Simulation summary

CrWB₄ [P6/mmm] / r2SCAN meta-GGA / bulk elastic modulus 271 GPa